PBEsol predicts that delafossite LaCuO2 (R-3m) (+2.4% biaxial strain in the (0001) plane, other dimensions held) has a calculated band gap of 2.27 eV.

rVV10 gives PtTiS3Se (P3m1, trigonal) an average volume per atom of 20.2 Å³ per atom.

WC gives D022 Ni3V (uniaxial strain ∥ [001]: -0.8%) a density of electronic states g(E) within roughly 0.2 eV on either side of the Fermi level of 0.658 states/eV per atom and a mean Fermi velocity ⟨v_F⟩ of 2.729 10⁵ m/s.

r²SCAN+SOC predicts that BaPt4Cd (F-43m) (+1% biaxial strain in the (001) plane) has a calculated band gap of 0.00 eV.

PBEsol+DMFT gives V2CN (P3m1, trigonal) (lattice fixed to that of Ta2CN) a largest lasting magnetic moment of any d shell in the paramagnetic regime of 1.275 μ_B, a max. instantaneous d moment of 2.095 μ_B and a mass enhancement m*/m of 2.315.

HSE06 gives Al3Cu3NbTa (P4mm, tetragonal) a density of electronic states g(E) within roughly 0.2 eV on either side of the Fermi level of 0.346 states/eV per atom.

HISS gives Ta3NbRe2 (P4/mmm) a calculated band gap of 0.00 eV.

SevenNet-l3i5 (machine-learned potential) gives ordered Cd0.2Hg0.8Se0.2Te0.8 (R3m, rhombohedral) (under biaxial strain of +4.5% in the (11-20) plane, other dimensions fixed) a strain-induced change in total energy of 32.17 meV atom⁻¹ and an average of the two in-plane principal stresses (tension taken as positive) of 2.931 GPa.

WC gives Cu3AgRu2 (Amm2, orthorhombic) (at 6 GPa) a calculated band gap of 0.00 eV.

HLE16 gives ordered Hg0.25Zn0.75S0.75Se0.25 (P3m1, trigonal) a m_e* of 0.25 m_e.

r2SCAN gives CuRh2Ge (Fm-3m, cubic) a ρ(300 K) of 5.4 uOhm cm.

PBEsol predicts that AlNbTi (P63/mmc, hexagonal) has an average volume per atom of 16.3 Å³ per atom.